Calculated properties

r²SCAN+rVV10 on rescaled rev-vdW-DF2 geometries run on Cl out-diffusion at Si-terminated NiSi₂(111), Cl_sub → Cl_ads at 2.0 atoms nm⁻², minimum-energy sites, subsurface site taken within the first 2.58 Å (remark: not checked against measurements; a host atom moved far off its site; metastable, as a structure with a displaced host atom lies over 1 eV lower; a lower route may have been missed; the saddle leads to a state with a displaced host atom; not the effective barrier, as the route passes a lower minimum that would trap the atom) finished: saddle-point energy relative to the initial site, ZPE not included = 0.03 eV